A 2D sheet of manganese chromium oxide MnCrO4 was studied in WC, where its ΔEf equals -1.78 eV atom⁻¹.

Within PET-OMat-S (machine-learned potential), Ni3Cu3Sn2 [R3m] is found to have a ΔEf of -0.05 eV atom⁻¹.